Calculated properties

Ca$_{3}$(PO$_{4}$)$_{2}$ (tricalcium orthophosphate) (P2$_{1}$/c, #14), (001) surface plane by DFT-r2SCAN → valence band maximum below the vacuum level 7.31 eV
Cu6Sn4Si6P12S (I-43m) by r2SCAN+rVV10 → net magnetization 0.00 μB per atom
DyYGaAlO$_{6}$ (P-1, #2), (1-12) surface plane by DFT-r2SCAN (remark: 4f levels left out) → valence band maximum below the vacuum level 6.61 eV
TlY$_{3}$F$_{10}$ (Fm-3m, #225) by DFT-r2SCAN → density ρ 5.62 g/cc, E$_{hull}$ (compound itself excluded from the hull) -15 meV/atom, cohesive energy E$_{c}$ 5.79 eV per atom